Crystal  Symmetry  Case  Theory  Remark  a_iso(¹¹⁹Sn) [MHz]  ¹¹⁹Sn dipolar hyperfine coupling T (A∥ = a_iso + 2T) [MHz]
rutile SnO2  P42/mnm  Tc on Sn's site, charge +1, spin 1, about C2h symmetry, nucleus: Sn with 6 O at 2.05 to 2.14 Å, 3.73 Å from the atom with the most spin, mean of 4 alike  r²SCAN on HSE06 geometries  the isotropic part lacks core polarization  -54.9  -2.97
monoclinic hafnium(IV) oxide  P21/c  Sn–Li complex (Sn_Hf–Li_i), charge 0, spin 1/2, about C1 symmetry, nucleus: Sn with 6 O at 2.05 to 2.45 Å and 1 Li at 2.40 Å, part of the defect and with the most spin  PBEsol on HSE06 geometries  this charge is never the stable one; the isotropic part lacks core polarization  -21926  -83.1
diamond cubic elemental silicon  -  Sn–Cr complex (Sn_Si–Cr_i), charge +1, spin 5/2, about C2v symmetry, nucleus: Sn with 4 Si at 2.52 to 2.61 Å and 1 Cr at 2.84 Å, part of the defect, 2.84 Å from the atom with the most spin  hybrid DFT (HSE06)  the isotropic part lacks core polarization  25.5  -14.0